1. monoclinic Bi₃ScSe₂Te₄ [No. 6]: r2SCAN+D3(BJ) mean atomic volume 32 A^3/atom